Computed values

Pt6Cu8SnPb (space group No. 2) by r²SCAN → mean separation ⟨d⟩ between lead and its 12 closest neighbors 2.790 angstrom
Ti12SnPb3 (space group No. 44) by r²SCAN → mean separation ⟨d⟩ between lead and its 12 closest neighbors 2.976 angstrom